[GGA-PBE] Sc₅In₂N₇ (C2/m), neutral missing scandium atom (v_{Sc}) (site 2 of 3), 42-site supercell: mean outward relaxation of the nearest neighbours around the defect = 0.161 angstrom, largest displacement of a host atom = 0.167 angstrom
[rev-vdW-DF2] BN (P6̄m2), neutral missing boron atom (v_{B}) (site 1 of 2), 36-site supercell: mean outward relaxation of the nearest neighbours around the defect = 0.108 angstrom, largest displacement of a host atom = 0.108 angstrom
[rev-vdW-DF2] TiMoS₂Te₂ (P3m1), neutral titanium antisite on the molybdenum site (Ti_{Mo}), 24-site supercell: mean outward relaxation of the nearest neighbours around the defect = -0.005 angstrom, largest displacement of a host atom = 0.093 angstrom
[r²SCAN] CdZnS₂ (P4̄m2), neutral missing sulfur atom (v_{S}), 32-site supercell: mean outward relaxation of the nearest neighbours around the defect = -0.125 angstrom, largest displacement of a host atom = 0.657 angstrom
[GGA-PBE] Bi₂O₂Se (I4/mmm), neutral missing selenium atom (v_{Se}), 25-site supercell: mean outward relaxation of the nearest neighbours around the defect = 0.012 angstrom, largest displacement of a host atom = 0.049 angstrom
[GGA-PBEsol] W₃Ag (Pm3̄m), neutral tungsten antisite on the silver site (W_{Ag}), 32-site supercell: mean outward relaxation of the nearest neighbours around the defect = 0.016 angstrom, largest displacement of a host atom = 0.016 angstrom
[GGA-PBEsol] HfZr₃O₈ (Amm2), neutral missing zirconium atom (v_{Zr}) (site 2 of 2), 24-site supercell: mean outward relaxation of the nearest neighbours around the defect = 0.058 angstrom, largest displacement of a host atom = 0.298 angstrom
[GGA-PBEsol] Si4GeC3 (P-43m), neutral C-on-Ge antisite, 32-atom cell: mean outward relaxation of the nearest neighbours around the defect = -0.285 angstrom, largest displacement of a host atom = 0.285 angstrom
[r²SCAN] NaCu₂ (Fd3̄m), neutral missing copper atom (v_{Cu}), 48-site supercell (remark: doubtful: the result may have an error that comes from the set-up or the analysis): mean outward relaxation of the nearest neighbours around the defect = 0.086 angstrom
[GGA-PBEsol] GaAl2 (C2/c), neutral Al vacancy (site 2 of 2), 36-atom cell: mean outward relaxation of the nearest neighbours around the defect = -0.056 angstrom, largest displacement of a host atom = 0.150 angstrom
[GGA-PBE] Au₇Cu (C2/m), neutral missing gold atom (v_{Au}) (site 3 of 4), 24-site supercell: mean outward relaxation of the nearest neighbours around the defect = -0.043 angstrom, largest displacement of a host atom = 0.096 angstrom
[GGA-PBE] GaN (P6₃mc), neutral missing nitrogen atom (v_{N}), biaxial ε_∥ = +4.5% on (0001), 36 atoms/cell: mean outward relaxation of the nearest neighbours around the defect = -0.002 angstrom, largest displacement of a host atom = 0.161 angstrom